* Ag$_{2}$Ba$_{2}$S$_{2}$Se (space group P-1, no. 2), substitutional iodine on the sulfur site (I$_{S}$), 1 in 10: hybrid DFT (HSE06) calculated largest eigenvalue gap in the neighborhood of the Fermi level 1.707 eV, calculated electronic gap between occupied and empty levels 0.000 eV
* ZnTiN2 (space group Pna21), V substituting for Ti, 1 in 8: vdW-DF-cx (remark: doubtful: it includes the strain energy of another functional's geometry) substitutional energy 1.95 eV
* CuLa$_{3}$N$_{3}$ (space group P4/mmm, no. 123), neutral missing nitrogen atom (v$_{N}$) (next to 1 Cu), 28-atom cell, from the pure elements: DFT (LDA) (remark: doubtful: it includes the strain energy of another functional's geometry) formation energy E$_{f}$ 3.29 eV
* MoTaW$_{4}$ (space group P2$_{1}$/m, no. 11): hybrid DFT (HSE06) (remark: doubtful: it includes the strain energy of another functional's geometry) ΔH$_{f}$ -0.09 eV per atom
* (110) CuNi$_{8}$ surface (space group I4/mmm, no. 139), 10.4 Å film: PBEsol+DMFT calculated energy band gap 0.00 eV
* In$_{5}$Sc$_{4}$Ti (space group P4/mmm, no. 123): PET-OMat-S (machine-learned potential) (remark: without LO-TO splitting) maximum zone-center phonon frequency (no LO-TO splitting) 207 1/cm
* alpha-tin monoxide (space group P4/nmm, no. 129): vdW-DF3-opt1 near-Fermi-level density of states (DOS, window half-width ≈ 0.4 eV) 0.044 states/eV per atom
* Al$_{3}$Cu$_{2}$Pt$_{3}$ (space group P4mm, no. 99), neutral missing aluminum atom (v$_{Al}$) (next to 4 Al, 4 Cu and 4 Pt), 32-atom cell, from the pure elements: DFT (PBEsol) formation energy E$_{f}$ 1.73 eV
* (11-20) trigonal lithium hexafluorozirconate surface, 7.5 Å film: SevenNet-0 (machine-learned potential) surface energy 0.83 J m⁻²
* La$_{16}$Mg$_{9}$Y$_{2}$ (space group Cm, no. 8), far pair: BEEF-vdW near-Fermi-level density of states (DOS, window half-width ≈ 0.4 eV) 1.326 states/eV per atom
* Ba$_{2}$O$_{4}$Ta (space group I4/mmm, no. 139): DFT (r2SCAN) calculated energy band gap 0.00 eV
* (110) H$_{6}$K$_{3}$Re surface (space group Fm-3m, no. 225), 6.0 Å film: PBEsol+SOC surface energy 0.28 J m⁻²
* Se$_{6}$TaTe$_{2}$W$_{3}$ (space group P-6m2, no. 187), neutral missing tungsten atom (v$_{W}$) (next to 6 Se), 36-atom cell: r2SCAN+rVV10 near-Fermi-level density of states (DOS, window half-width ≈ 0.4 eV) 0.506 states/eV per atom
* (110) Br$_{6}$Fr$_{2}$KY surface (space group Fm-3m, no. 225), 12.4 Å film: hybrid DFT (HSE06) calculated direct band gap 4.910 eV
* BaCuO2 (space group P4/mmm), neutral Cu vacancy, 32-atom cell: GAM near-Fermi-level density of states (DOS, window half-width ≈ 0.4 eV) 0.609 states/eV per atom
* CN$_{2}$Ta$_{2}$W (space group P3m1, no. 156), neutral missing nitrogen atom (v$_{N}$) (next to 3 Ta and 3 W), 24-atom cell, from the pure elements: r2SCAN+rVV10 formation energy E$_{f}$ 4.87 eV